Simulation summary

[RPBE//r2SCAN+rVV10] (111) surface of diamond covered with hydrogen except at the reaction site, reaction H(g) + Cl* → HCl(g) (abstraction by a radical) at a surface C atom, H adsorbed on a neighbouring C atom, 0.88 nm² slab cell (remark: not checked against measurements): reactant adsorption energy (negative if bound) = 0.04 eV, net reaction energy including product desorption, from separated reactants to separated products = -1.34 eV, reaction energy to the adsorbed product state, referenced to the separated reactants, before desorption = -1.25 eV, E_des (product) = -0.09 eV
[RPA@PBEsol//r2SCAN+rVV10] HF on rutile TiO2(110) with a chlorinated surface of 2.6 terminal and 2.6 bridging Cl per nm², molecular adsorption, coverage 0.87 nm⁻² (remark: not checked against measurements; depends on the slab's thickness): adsorption energy, negative when adsorption is favourable = -0.65 eV